Pa5Bi3Sb (P63/mcm) / r²SCAN+rVV10 (remark: the magnetic order is undecided) / net moment 0.00 μB per atom
molybdenum ditelluride (C2/m) / GGA-PBEsol / net moment 0.00 μB per atom
Rh₄Hg₃Sn (Im-3m) / r²SCAN / net moment 0.00 μB per atom
AlHS2 (Pna21) / r²SCAN / net moment 0.00 μB per atom
Cs₂NaSbS₄ (I-42m) / r²SCAN+rVV10 / net moment 0.00 μB per atom
MgInPO₄ (R-3) / r²SCAN+rVV10 / net moment 0.00 μB per atom
strontium squarate (C2/m) / r²SCAN / net moment 0.00 μB per atom
K₂CaGeCl₆ (Fm-3m) / r²SCAN+rVV10 / net moment 0.00 μB per atom
Ca2Au3Bi (Pmm2) / r²SCAN / net moment 0.00 μB per atom
(HF)(NF₃) (P2₁) / r²SCAN+D4 / net moment 0.00 μB per atom
CsCu₄Se₃ (P4/mmm) / r²SCAN+rVV10 / net moment 0.00 μB per atom
CuBSeS (Cc) / r²SCAN / net moment 0.00 μB per atom
LaAuSb₂ (P4/nmm) / r²SCAN+rVV10 / net moment 0.00 μB per atom
Cd(NO3)Br (Pna21) / r²SCAN+rVV10 / net moment 0.00 μB per atom
Tl₃SbS₄ (I-43m) / r²SCAN+rVV10 / net moment 0.00 μB per atom
cesium hexafluoroantimonate (R-3) / r²SCAN+rVV10 / net moment 0.00 μB per atom
ThCoP (P-6m2) / r²SCAN / net moment 0.00 μB per atom
Li₈Zr₅S₁₄ (C2/m) / r²SCAN / net moment 0.00 μB per atom
LiAuZn₂ (Fm-3m) / r²SCAN / net moment 0.00 μB per atom
RbAgTe (Pmma) / HSE06+D3 / net moment 0.00 μB per atom
CeYbN₂ (R-3m) / r²SCAN / net moment 0.02 μB per atom
KSCl₅ (C2) / r²SCAN / net moment 0.00 μB per atom
Bi₃Se₄Br (C2/m) / r²SCAN+rVV10 / net moment 0.00 μB per atom
RbGaSe₂ (C2/c) / r²SCAN / net moment 0.00 μB per atom
Cs2GeF6 (Fm-3m) / r²SCAN / net moment 0.00 μB per atom
LiMoSbO₆ (Pbcn) / r²SCAN / net moment 0.00 μB per atom
MgPdAg (P63/mmc) / r²SCAN / net moment 0.00 μB per atom
potassium peroxide (P-62m) / r²SCAN / net moment 0.00 μB per atom
GeAsH (P3m1) / HSE06+D3 / net moment 0.00 μB per atom
LiSr₃SbO₆ (R-3c) / r²SCAN / net moment 0.00 μB per atom
BaCu2GeAs (I4mm) / DFT-LDA / net moment 0.00 μB per atom
OsBe₂ (P6₃/mmc) / r²SCAN / net moment 0.00 μB per atom